First-principles data

orthorhombic FeGeOSe (Pca2<sub>1</sub>), 2D slab, 1 monolayer
functional: r2SCAN+rVV10
remark: not the ground state
conduction band minimum below the vacuum level: 4.17 eV

Al2PAs (Pca21), (100) surface, 13.6 Å film
functional: sX-LDA
conduction band minimum below the vacuum level: 4.33 eV

rhombohedral ZnCN<sub>2</sub>(10-10) surface (R-3m), film thickness 9.3 Å
functional: r²SCAN
conduction band minimum below the vacuum level: 3.93 eV

stannite Cu2HgGeTe4 (I-42m), (100) surface, 15.3 Å film
functional: r²SCAN
conduction band minimum below the vacuum level: 4.74 eV

Si (P21/m), (010) surface, 7.7 Å film, hydrogen-capped
functional: r2SCAN+rVV10
conduction band minimum below the vacuum level: 3.05 eV

YMoN3 (Ama2), (100) surface, 3.7 Å film
functional: PBEsol
conduction band minimum below the vacuum level: 3.09 eV

monoclinic AgGaP<sub>2</sub>S<sub>6</sub> (C2), 2D slab, 2 ML
functional: HSE06+D3
conduction band minimum below the vacuum level: 4.18 eV

Ta2S3 (P21/m), (110) surface, 5.7 Å film
functional: r²SCAN
conduction band minimum below the vacuum level: 4.45 eV